DFT results

Task: estimate the PBE+D3(BJ) result for the (100) face of Cd4S2Se3Zn in Imm2 (8.3-Å-thick slab).
Answer: ionization potential 5.81 eV